Simulation summary

Task: estimate the DFT-r2SCAN result for the (116) face of tetragonal Ca₂Pt₇InP₃ (calcium platinum indium phosphide) (I4̄m2) (remark: on (116)).
Answer: r2SCAN activation energy for O₂ dissociation from the gas phase 0.00 eV